Computed values

Crystal & Symmetry & System & Functional & Result \\
\hline
MnReF6 & #148 & - & derived from displacements and Berry phases for the dielectric response (r2SCAN+U) & lowest polar transverse optical phonon frequency ωTO 167 1/cm \\
Hf6C & P-31m & (0001) surface & r²SCAN & E_vac − EF 4.4 eV \\
YAs5O14 & Pnma & - & r²SCAN & magnetic moment 0.0 μB per atom \\
Sr2SnBi2 & #71 & - & r2SCAN+rVV10, from the Fermi surface & mean plasma energy ħω_p 3.99 eV \\